First-principles data

According to HSE, a Sn-on-Hf substitution paired with a Sn-on-Hf substitution in monoclinic hafnium dioxide (P21/c) (charge -1, spin 1/2, about C1 symmetry, nucleus: O with 2 Hf at 2.01 to 2.10 Å and 1 Sn at 2.06 Å, 2.06 Å from the atom with the most spin) (remark: this charge is never the stable one) has a PAW-sphere p spin population of the atom of 0.045 electrons.